formula  space group  case  method  result
CoAg  #187  -2.4% uniaxial strain along [11-20]  LDA  electronic DOS in a window of about ±0.2 eV centered on the Fermi energy 1.321 states/eV per atom; Fermi velocity averaged over the Fermi surface 2.619 10⁵ m/s; spin polarization near E_F -76.17 %; largest single-site spin moment (m_max) 1.623 Bohr magnetons; E_strained − E_unstrained 4.671 meV/atom; stress along the uniaxial loading direction (positive for tension) -5.104 GPa
NiTeSe  P3m1  +1% uniaxial strain along [0001]  GGA-PBE  electronic DOS in a window of about ±0.2 eV centered on the Fermi energy 0.522 states/eV per atom; Fermi velocity averaged over the Fermi surface 4.983 10⁵ m/s; E_strained − E_unstrained 0.393 meV/atom; stress along the uniaxial loading direction (positive for tension) 0.582 GPa
Mg₄AuBi₂Sb₃  #6  +2.4% uniaxial strain along [100]  LDA  electronic DOS in a window of about ±0.2 eV centered on the Fermi energy 0.095 states/eV per atom
C15 ZrMn₂  -  -  GGA-PBEsol  electronic DOS in a window of about ±0.2 eV centered on the Fermi energy 1.093 states/eV per atom; spin polarization near E_F 35.07 %; largest single-site spin moment (m_max) 0.760 Bohr magnetons
MnCo₂Pd  #99  -  LDA  electronic DOS in a window of about ±0.2 eV centered on the Fermi energy 0.821 states/eV per atom; Fermi velocity averaged over the Fermi surface 2.828 10⁵ m/s; spin polarization near E_F -43.31 %; largest single-site spin moment (m_max) 3.535 Bohr magnetons
ordered Sn₀.₁₂₅Ge₀.₆₂₅Si₀.₂₅  #156  -1% uniaxial strain along [0001]  RPBE  electronic DOS in a window of about ±0.2 eV centered on the Fermi energy 0.064 states/eV per atom
ZrRu₃Si₂Ge₂  #6  -  r²SCAN  electronic DOS in a window of about ±0.2 eV centered on the Fermi energy 0.431 states/eV per atom
AgGaSeTe  P3m1  -  GGA-PBEsol  electronic DOS in a window of about ±0.2 eV centered on the Fermi energy 0.367 states/eV per atom; Fermi velocity averaged over the Fermi surface 6.468 10⁵ m/s